Simulation summary

We ran DD-PBE0 on HSE06 geometries on Ba on Hf's site next to Sn on Hf's site in monoclinic HfO2 (space group P21/c) (charge -1, spin 1/2, about C1 symmetry, nucleus: Hf with 7 O at 1.98 to 2.34 Å, 2.23 Å from the atom with the most spin) (remark: the isotropic part lacks core polarization) and found that its isotropic hyperfine coupling constant of ¹⁷⁷Hf is -19.9 MHz and its ¹⁷⁷Hf dipolar HFC A_dip (A∥ = A_iso + 2A_dip) is -0.62 MHz.